| compound | symmetry | case | theory | remark | result |
|---|---|---|---|---|---|
| cleavage of iodine from surface-bound SiFI, with SiF and I both staying adsorbed, on NbSi2(10-12) terminated by silicon | - | - | r2SCAN+rVV10//rev-vdW-DF2 | the same calculation in rev-vdW-DF2 missed its lab check | reaction barrier measured from the adsorbed reactant 0.08 eV |
| a free-standing (100) film of 8 cation layers cut from rock salt (Fm-3m) MgO | - | 2×2 cell, with 4 H2O taken up on each face per 35 Å² cell | LDA on r2SCAN+rVV10 geometries | not checked against measurements | energy relative to the bulk rock salt (Fm-3m) phase and free H2O at 0 K -134.1 meV per cation |
| F⁻-facilitated Si–Si hydrolysis step in aqueous silicon etching (cluster model Si(OH)3-SiH3) | - | explicit solvation by 3 further H2O, 1 mol dm⁻³ etchant, by an associative mechanism | LC-ωPBE-D3(BJ)/SMD//B3LYP-D4 | this method missed its lab check | effective activation Gibbs energy at 25 °C (maximum rise above the lowest preceding minimum, reactants included) 89.8 kJ/mol; common logarithm of the transition-state theory (TST) rate per bond per second in 1 molar etchant at 25 °C -2.9 |
| unsupported 5-cation-layer (111) slab cleaved from ferroelectric o-HfO2 (Pca21) | - | polar c axis, 1×2 supercell, 3 OH⁻ adsorbed on the positive surface and as many H⁺ on the negative surface per 90 Å² cell | r2SCAN+rVV10 | not checked against measurements | ECN of cation layer 1 from the P+ surface 5.9; ECN of cation layer 2 from the P+ surface 7.0; ECN of cation layer 3 from the P+ surface 6.8; ECN of cation layer 4 from the P+ surface 6.7; ECN of cation layer 5 from the P+ surface 5.9 |
| WO2F2 (tungsten difluoride dioxide) | Cmcm | - | optB88-vdW//rev-vdW-DF2 | not checked against measurements; has imaginary modes | formation enthalpy at 298 K in the harmonic approximation, referenced to solid W, O2 gas at 1 bar and F2 gas at 1 bar -2.614 eV atom⁻¹ |
| SiGe oxide etching by aqueous HF plus H3O⁺ (cluster Ge(OH)2F-OSiH3, Ge-O bond broken) | - | extra explicit H2O: 3, etchant: 1 mol/L, preassociated, mechanism: associative | ωB97M-V/SMD//B3LYP-D4 | this method missed its lab check | effective activation Gibbs energy at 25 °C (maximum rise above the lowest preceding minimum, reactants included) 40.1 kJ/mol; log₁₀(k_TST/s⁻¹) per bond (25 °C, [preassociated etchant] = 1 M) 5.8 |
| amorphous Al2O3 | - | reaction Al-O + H2O → Al-OH + H-O of one molecule with one Al-O bond, at one 1.79 Å bond picked as typical, with the attacked Al bonded to 4 O, and the leaving O to 3 Al at angles of 125° and 134° to the bond, with the molecule beside it, before it reacts | r2SCAN+rVV10 | a learned potential made the glass; other bonds change too | Bader charge on the attacked Al atom 2.50 e; net atomic charge of the leaving O from Bader analysis -1.66 e; net Bader charge on the reacting molecule's O -1.42 e; Bader effective charge of the H atom that undergoes transfer 0.64 e |
| Zn in place of one Ir atom in the top plane of the stepped Ir(211) surface | - | - | RPBE on rescaled rev-vdW-DF2 geometries | the same calculation in rev-vdW-DF2 missed its lab check on pure metals | formation energy of substitutional Zn on the Ir site (referenced to the elemental solids) -1.21 eV; segregation energy ΔE_seg referenced to a like site 4.6 Å beneath the surface (negative values favour this site) -1.30 eV |
| H_i point defect near the interface of a-HfO2 on a-InGa3Zn2O8 | - | d = 1.1 Å from interface 1 into a-InGa3Zn2O8, bonding: 1 O (q = +1), 2 Zn (q = -1) | hybrid DFT (HSE06) | one site in one model | net spin polarization N↑ − N↓ in charge state +1 0.00 μ_B; H–O bond length, the shortest bond of the H atom, in charge state +1 0.971 Å; IAO charge of the H atom, charge state +1 0.37 e |
| NH2 adsorbed on bare Pt(111) | - | coverage 0.94 per nm², intact | r2SCAN+rVV10 | the program warned about an electronic state | total Bader charge summed over the adsorbate atoms, net of nuclear charge -0.14 e; change in work function on adsorption (ΔΦ) -0.61 eV; absolute Hirshfeld spin moment of the adsorbate 0.00 μ_B |
| MoO2Br2* → MoOBr2* + O* on Mo(110) precovered with 6.2 O/nm² | - | 1.12 nm² surface supercell | harmonic transition-state theory on optB88-vdW//rev-vdW-DF2 | the same calculation in rev-vdW-DF2 missed its lab check on clean surfaces' barriers; the layer rearranges into a higher form than its reference, and a lower one may exist; it may split as it lands; may be too fast, as any rise to the separated fragments isn't counted | log10(k_f/s⁻¹) at 200 °C 7.3; log10(k_f/s⁻¹) at 300 °C 8.2; log10(k_f/s⁻¹) at 400 °C 8.9 |
| diffusion of the pair of substitutional S and a vacancy on Ni sites along the Σ5 (310)[001] symmetric tilt grain boundary in CsCl-type NiAl | - | - | DFT (r2SCAN) | not checked against measurements | defect formation energy at the boundary minus that of the same defect in bulk NiAl -2.39 eV |
| surface reaction HCl_ads → Cl_ads + H_ads on the Si termination of IrSi(011) (cell parameters b < a < c) | - | - | rev-vdW-DF2 | - | Cl-H separation at the saddle point for the dissociating bond 1.55 Å; imaginary frequency of the transition state (magnitude, rigid slab) 317 cm⁻¹; total net Bader charge of the adsorbed species in the TS geometry -0.22 e; zero-point vibrational energy correction to the forward reaction barrier -0.09 eV |
| clean (100) surface of TiN | - | reaction [C4H12NSi]* + Mo(NMe2)4 → NMe2* + [C4H12NSi]Mo(NMe2)3* (Mo(NMe2)4 = tetrakis(dimethylamido)molybdenum) at a full inhibitor layer of bis(dimethylamino)dimethylsilane (bound by SiMe2(NMe2)2 → SiC4H12N* + C2H6N*; 1.1 per nm²), 1.78 nm² surface unit cell | rev-vdW-DF2//r2SCAN+rVV10 | not checked against measurements; a higher saddle may lie on the way; from a constrained structure, not a true saddle; its electronic state is in doubt | barrier height measured from the adsorbed state 4.17 eV |
| amorphous Si3N4 film surface with NH2 and NH site densities of 4.3 and 4.3 nm⁻², respectively | - | reaction [C2H2N3]* + MoO2Cl2 → Cl* + [C2H2N3]MoO2Cl at a full inhibitor layer of 1,2,4-triazole (bound by triazole + NH2* → C2H2N3* + NH3; 3.4 per nm²), 1.16 nm² periodic slab, gas held at 10 Pa | transition-state theory on rev-vdW-DF2//r2SCAN+rVV10 | not checked against measurements; an unconfirmed saddle; its edge-sharing tetrahedra may be unusually reactive; one patch of a glass that a learned potential made; the slab has a lower form; with estimated vibrations | decadic logarithm of the rate coefficient in s⁻¹ for reaction out of the adsorbed state at 400 °C -0.8 |
| wz-GaN with a cation-site Yb concentration of 33.3% | - | fully relaxed, single Ga32Yb16N48 SQS | DFT (PBEsol) | not checked against measurements | ε_11^S (static, ⊥ c) 11.19; clamped static relative permittivity along the c axis 14.08 |
| w-aluminum nitride | - | Ge interstitial migration, path: the lowest for long-range travel within one plane, charge 0 | DFT (PBEsol) | not checked against measurements | migration barrier E_m 1.01 eV |
| gaseous PEt⁻ | - | anion of: ethylphosphorus | ωB97M-V//ωB97X-D3(BJ) | - | ground-state spin multiplicity (2S + 1) 2 |
| amorphous In-Ga-Zn oxide (In:Ga:Zn = 2:2:1) | - | Ga atom (neighbours O at 1.80, 1.83, 1.87 and 1.93 Å; nearest metal Ga at 3.05 Å; 2.4 Å from the defect) at interstitial H (charge +1; as a hydroxyl; nearest metals Ga at 2.4 Å, Zn at 2.6 Å, In at 2.7 Å, Ga at 2.8 Å and In at 2.9 Å) | LAK on r2SCAN geometries | such values missed their lab check; a learned potential made the glass; the sign means little, as η is near 1 | quadrupole interaction constant C_Q of the ⁷¹Ga nucleus 20.3 MHz; quadrupole asymmetry parameter η 0.91 |
| aqueous-phase H2O2 oxidation of the Si(SiH3)2F-SiH3 cluster model of Si at its Si-Si bond | - | 3 extra explicit H2O, [etchant] = 1 M, multistep oxidation pathway | LC-ωPBE-D3(BJ)/SMD//B3LYP-D4 | this method missed its lab check | effective activation Gibbs energy at 25 °C (maximum rise above the lowest preceding minimum, reactants included) 87.3 kJ/mol; common logarithm of the transition-state theory (TST) rate per bond per second in 1 molar etchant at 25 °C -2.5 |
| free pair of neutral chlorine and cobalt atoms | - | Φ = V/V_C, with V_C the bare-nucleus Coulomb repulsion, lowest electronic state found | scalar-relativistic r2SCAN | not checked against measurements; r2SCAN's free Co atom has a configuration that isn't the lowest in CCSD(T) | φ(r = 1.4 Å) 0.00131; φ(r = 1.5 Å) 0.000492; φ(r = 1.6 Å) -0.000128; φ(r = 1.8 Å) -0.000864 |
| B3V2 | Cmcm | monocrystalline, zero surface specularity, mean over crystallographic orientations | r2SCAN + a Boltzmann size-effect model | not checked against measurements; its bulk resistivity comes from a calculation that missed its lab check | film resistivity ρ at t = 5 nm, T = 295 K 23.8 micro-ohm cm; film resistivity ρ at t = 10 nm, T = 295 K 18.5 micro-ohm cm; film resistivity ρ at t = 20 nm, T = 295 K 15.8 micro-ohm cm; film resistivity ρ at t = 50 nm, T = 295 K 14.2 micro-ohm cm |
| wurtzite-type CoO(0001) surface with a bridging OH coverage of 5.7 nm⁻² (model of the native oxide of Co) | - | reaction [C6H6N]* + HfCl4 → Cl* + [C6H6N]HfCl3* at a full inhibitor layer of aniline (bound by aniline + OH* → C6H6N* + H2O; 3.6 per nm²), less one molecule per cell,, 1.40 nm² periodic slab, gas held at 10 Pa | transition-state theory on r2SCAN+rVV10 | not checked against measurements; no saddle was found; the product can fall back, so it assumes a further step that takes 1 s; the products lie above the transition state; with estimated vibrations | log₁₀ of the net reaction rate per surface site (s⁻¹) at 150 °C, side reactions ignored -6.6; log₁₀ of the net reaction rate per surface site (s⁻¹) at 250 °C, side reactions ignored -5.1; log₁₀ of the net reaction rate per surface site (s⁻¹) at 350 °C, side reactions ignored -4.1 |
| carbon diffusion from below toward the Nb(110) surface | - | 1.6 × 10¹⁴ C atoms/cm², migration from the most favorable site 2.15–4.3 Å deep to the most favorable one no deeper than 2.15 Å | RPBE on rescaled rev-vdW-DF2 geometries | - | overall barrier height excluding zero-point energy 1.71 eV |
| the reaction AlF* + H* → Al* + HF* on Al-terminated RuAl(100) | - | - | harmonic transition-state theory on r2SCAN+rVV10//rev-vdW-DF2 | the same calculation in rev-vdW-DF2 missed its lab check on barriers; a lower path, on which other bonds change too, may exist; a lower minimum lies just before the saddle | log₁₀(k_1/s⁻¹), forward step, per site with θ = 1 for each adsorbed reactant, T = 200 °C -12.6; log₁₀(k_1/s⁻¹), forward step, per site with θ = 1 for each adsorbed reactant, T = 300 °C -8.1; log₁₀(k_1/s⁻¹), forward step, per site with θ = 1 for each adsorbed reactant, T = 400 °C -4.8 |
| C2H2 adsorbed on bare Rh(111) | - | coverage 1.01 per nm², intact | r2SCAN+rVV10 | some Bader basins are ill defined | total Bader charge summed over the adsorbate atoms, net of nuclear charge -0.32 e |
| process e⁻ + CoCl2(C2H4) → CoCl2⁻ + C2H4 (DEA, gas phase) | - | - | B2GP-PLYP-D3(BJ)//ωB97X-D3(BJ) | not checked against measurements; spin-contaminated | thermochemical threshold E_th(0 K) -2.16 eV |
| TaC (tantalum carbide) | Fm-3m | Si in an interstitial position (Si_i) | optB86b-vdW on r2SCAN geometries | not checked against measurements | heat of solution of Si from bulk silicon 7.36 eV |
| α-aluminum fluoride | - | Cl atom occupying a F lattice site (Cl_F) | r2SCAN with HSE06 band edges | - | zero-phonon transition energy for electron capture by the q = +1 defect 8.07 eV; lattice reorganization energy λ (e⁻ capture, initial q = +1) 1.76 eV; mean energy of the phonons coupled to electron capture by a center of charge +1 62 meV; lower-bound Huang-Rhys factor for capture of an electron by the defect with charge +1 28.3; classical NMP barrier (e⁻ capture, initial charge state +1) 5.66 eV; full width at half maximum of the emission band at 300 K for electron capture at charge +1 0.85 eV |
| amorphous In-Ga-O with In:Ga = 2:1 | - | O atom (bonded to 2 In and 1 Ga; 3.46 Å from the defect) at an O vacancy holding two H (charge +2; as one H on metal and a hydroxyl; the missing O was bonded to 3 In and 1 Ga; nearest metals In at 2.1 Å, Ga at 2.1 Å, In at 2.4 Å, In at 2.6 Å and In at 3.3 Å) | HSE06 on r2SCAN geometries | such values missed their lab check; a learned potential made the glass | C_Q(¹⁷O) 4.58 MHz |
| O vacancy with added N near the interface of SiO2 on Si3N4 | - | a-Si3N4 side of interface 1, d = 0.2 Å | hybrid DFT (HSE06) | one site in one model; shallow levels aren't counted | most stable defect charge state with the Fermi energy at the amorphous Si3N4 valence-band edge 0.00 e; stable charge q with the Fermi energy at the amorphous Si3N4 conduction-band edge -1 e |
| H solute at the coincidence interface between Ru(0001) and Ti(0001) | - | 1 solute per 1.01 nm², 16:13 surface unit cell match, twist angle 13.9°, Ti strain 2.2% and 2.2% | DFT (PBEsol) | not checked against measurements; an idealized interface, with no sites tried inside the Ti | segregation energy at the most stable site, relative to an interstitial site in bulk Ru (negative = favorable segregation) -0.95 eV |